Calculated properties

[r2SCAN] Y2TeS in P63/mmc, #194, neutral S vacancy, pure-element reservoirs, 32-atom supercell: defect formation energy = 5.24 eV
[r2SCAN] Na3NbS2Se2 in Fmm2, neutral Nb-on-Na antisite (14-fold site), 32-atom cell, from the pure elements: defect formation energy = 3.11 eV
[HSE06] hP16-WB3, neutral interstitial W, 48-atom supercell, B-rich conditions (remark: doubtful: it includes the strain energy of another functional's geometry): defect formation energy = 2.87 eV
[HSE06] yttrium oxide (Y3O) in P6322, #182, neutral O vacancy, 24-atom supercell, Y-rich conditions (remark: doubtful: it includes the strain energy of another functional's geometry): defect formation energy = -0.04 eV
[PBEsol] manganese silicide (Mn11Si5) in Pm-3m, #221, neutral Mn antisite on the Si site (site 3 of 3), 32-atom supercell, Si-rich conditions (remark: doubtful): defect formation energy = 1.99 eV
[r2SCAN+rVV10] WCo3Ni4 in I4/mmm, neutral W vacancy, 32-atom cell, from the pure elements (remark: doubtful: it includes the strain energy of another functional's geometry): defect formation energy = 1.56 eV
[LDA] scandium platinum carbide (Sc3PtC) in Imma, #74, neutral Pt antisite on the Sc site (15-fold site), pure-element reservoirs, 30-atom supercell (remark: doubtful: it includes the strain energy of another functional's geometry): defect formation energy = 0.38 eV
[HSE06] titanium nickel silicide (TiNi3Si4) in Pmc21, #26, neutral Ni vacancy (12-fold site), pure-element reservoirs, 32-atom supercell (remark: doubtful: it includes the strain energy of another functional's geometry): defect formation energy = 2.06 eV
[r2SCAN] V-Mn-Co compound V6MnCo in P4/mmm, #123, neutral Co vacancy, pure-element reservoirs, 32-atom supercell: defect formation energy = 3.80 eV
[OFR2] barium calcium tin oxide (Ba4CaSn3O12) in Im-3m, #229, neutral Ca antisite on the Sn site, pure-element reservoirs, 40-atom supercell (remark: doubtful: it includes the strain energy of another functional's geometry): defect formation energy = 2.35 eV
[r2SCAN+SOC] In2S2Se, neutral S vacancy in a sheet, pure-element reservoirs, 35-atom supercell (remark: doubtful: it includes the strain energy of another functional's geometry): defect formation energy = 2.14 eV
[r2SCAN+SOC] HfTiN in P3m1, neutral Ti interstitial, 27-atom cell, from the pure elements (remark: doubtful: it includes the strain energy of another functional's geometry): defect formation energy = 3.85 eV